First-principles data

PBE gives Ti2Al3C4 in P63/mmc (+1% biaxial strain in the (11-20) plane, other dimensions held) a N(E) within ~0.4 eV of EF of 0.168 states/eV per atom, a strain energy per atom of 2.910 meV/atom and a mean in-plane stress (negative in compression) of 4.283 GPa.